First-principles data

Q: What does ωB97M-V//r2SCAN+rVV10 give for a neutral Sb atom on P's site in H:InP(001)-2×2 (a single H on every dimer, surface cell of 1.39 nm²) (remark: r2SCAN+rVV10 missed its lab check)?
A: The segregation energy from the ninth atomic layer to the top atomic layer (a covered site) (negative if favourable) is -0.02 eV, the segregation energy from the ninth atomic layer to the top atomic layer (a threefold site next to one anion) (negative if favourable) is -0.69 eV, the segregation energy from the ninth atomic layer to the third atomic layer (negative if favourable) is -0.53 eV, the segregation energy from the ninth atomic layer to the fifth atomic layer (negative if favourable) is -0.04 eV and the segregation energy from the ninth atomic layer to the seventh atomic layer (negative if favourable) is -0.11 eV.

Q: What does GGA-PBEsol give for Ag2 cluster adsorbed on the bare theta-TaN(0001) surface with Ta termination (most stable of the structures adsorbed flat)?
A: The d$_{min}$(Ag-Ag) in the cluster is 2.92 angstrom, the minimum distance to surface Ta atoms is 2.76 angstrom, the Q$_{Bader}$ of the cluster is -0.74 e, the total Hirshfeld spin moment of the cluster is 0.0 Bohr magnetons and the adhesion energy relative to the free cluster frozen in its supported geometry (positive = bound) is 5.22 eV.

Task: estimate the ωB97M-V/SMD//B3LYP-D4 result for the second transition state in the aqueous cleavage of the Ge-Ge bond of Ge(GeH3)(OH)2-GeH3 (a cluster model of germanium) by HF with HCl (3 further explicit waters, etchant at 1 mol/L, its parts already together, associative path; at this point: Ge-Ge breaks and 2 H transfers).
Answer: Ge(central)–Ge(leaving) Wiberg index 0.08, central Ge atomic charge (IAO) 1.37 e and IAO atomic charge on the departing Ge atom -0.37 e

Q: What does r2SCAN meta-GGA give for O solute in an interstitial site of the asymmetric Σ17 (61.9°) (1 $\bar{5}$ 5)/($\bar{7}$ $\bar{1}$ 1) grain boundary of bcc Mo (ML-potential energy ranking 3 of 60 (1 = lowest energy), solute loading 0.71 atoms per nm²) (remark: not checked against measurements; the solute changed the boundary's structure)?
A: The impurity segregation energy from the most stable site in the molybdenum bulk (negative if the impurity is bound) is -2.18 eV.

Task: estimate the GGA-PBEsol result for complex of one Al atom on an Zr site and one Zr vacancy in ZrAl (Cmcm, No. 63) (remark: not checked against measurements; its lowest form is Al vacancy plus 2 × Al on Zr's site).
Answer: pairing energy for Al vacancy and 2 × Al on Zr's site (positive = bound) 0.84 eV

Q: What does PBEsol on r2SCAN+rVV10 geometries give for a free-standing (111) slab of monoclinic (P21/c) ZrO$_{2}$ with 5 cation layers (H$_{2}$O adsorbed on both faces, 5 per 49 Å² on each) (remark: not checked against measurements; some molecules are loosely bound and turn easily; sensitive to the arrangement of H)?
A: The magnitude of the vacuum-level step across the film is 0.01 eV.

Q: What does GGA-PBEsol give for the Σ33 (441)[1-10] symmetric tilt grain boundary in bcc Ta (remark: not checked against measurements; may depend on the cell's size)?
A: The work of separation is 4.29 J/m2.

Q: What does HSE06 hybrid DFT give for interstitial O in amorphous In-Ga-Zn-O with an In:Ga:Zn atomic ratio of 1:4:1 (at a site where it rests at charge 0 as a peroxide ion, with O bonded to Ga at 1.92 Å, Ga at 1.95 Å, and O bonded to Zn at 2.07 Å, In at 2.25 Å, Fermi level at the conduction band minimum, against ½O2) (remark: a learned potential made the glass; not checked against measurements, and a related check on crystals missed; a single hole may be bound too weakly; one site in one model)?
A: The energy required to form the defect in charge state -1 is -0.52 eV.